DFT results

ZrHfS4 (P-3m1), V_S^{0} (site 3 of 4), simulation box of 36 atoms by LDA -> net spin moment of the cell 0.000 μB, largest spin moment on one atom 0.000 μB